Calculated properties

According to HSE06 at r²SCAN's lattice, a strontium-on-hafnium substitution complexed with a carbon-on-oxygen substitution (Sr_Hf–C_O) in polar orthorhombic HfO2 (#29) (net charge -2, oxygen site of coordination number 4, defect symmetry C1) has a bond length C-O (at the defect) of 1.579 Å.
At the r²SCAN level, a magnesium-on-hafnium substitution complexed with a carbon-on-oxygen substitution (Mg_Hf–C_O) in ZrHfO4 (#7) (polar orthorhombic phase, alternating Hf and Zr (001) planes, -2 charge state, 3-fold coordinated O site, C1 symmetry) shows a bond length C-O (at the defect) of 1.518 Å and a net spin moment of 0 μB.
According to PBEsol at r²SCAN's lattice, an yttrium-on-zirconium substitution complexed with a carbon-on-oxygen substitution (Y_Zr–C_O) in baddeleyite (ZrO2) (net charge -1, oxygen site of coordination number 4, defect symmetry C1) has a bond length C-O (at the defect) of 1.517 Å.
At the r²SCAN+rVV10 level, a C atom (in C10H9Co2O4; bonded to O and Co, and to Ir of the surface; one of 2 alike) of reacted dicobalt hexacarbonyl tert-butylacetylene (split into C10H9Co2O4 (on Ir), 2 × CO (on Ir) and H (on Ir)) on bare Ir(111) (coverage 0.63 per nm²) (remark: other products may be lower) shows a bond length C-O of 1.17 Å, a bond length C-Co of 1.91 Å, a bond length C-Ir (to the surface) of 1.99 Å and a height above the adsorbate-free surface's top heavy atom of 2.2 Å.